r2SCAN on r2SCAN+rVV10 geometries predicts that a surface Cu atom (bonded to 8 Cu, and to C and Ru of the adsorbate; 0.1 Å above the adsorbate-free surface's top heavy atom) beside intact adsorbed Ru(EtCp)2 on bare Cu(100) (coverage 0.99 per nm²) (remark: partly dissociated, with a bond stretched by over 18%) has a ground-state q_Bader(Cu) of 0.12 e and a Q_Bader of Cu (final state, incl. core-hole charge) of 0.61 e.